- α-cristobalite SiO2(101) surface with 4.9 single silanol groups per nm², band of the Si-O stretch of OH bonded to Hf and Si (one mode per cell) at the reacting site after the step Hf-O-H* + AlMe3 → Hf-O-AlMe2* + CH4 (earlier: HfCl4 binds at O-H and loses Cl as HCl, then H2O replaces the grafted group's Cl with OH, releasing HCl (three times)), 1.6 nm² cell: r2SCAN+rVV10 (remark: the product may have lower forms) mean length of the stretching bonds 1.685 Å, Cartesian force constant between the bond's two atoms (along the bond) 17.7 eV/Å²